Simulation summary

formula, functional, shortest bond from adsorbate N to surface Sc [Å], longest C-H bond length within the adsorbate [Å], C-N bond length within the adsorbate [Å], N-H bond length within the adsorbate [Å]
CH3NH adsorbed on the (010) surface of ScSi with mixed Sc/Si termination (lattice parameters c < a < b), rev-vdW-DF2, 2.28, 1.11, 1.48, 1.03